Calculated properties

ZrSnSi2O8 (space group Immm, #71), biaxially strained by -1.5% in the (001) plane by GGA-PBEsol => volume 9.9 Å³/atom
ZrNb5C6 (space group C2/m, #12) by GGA-PBE => volume 11.5 Å³/atom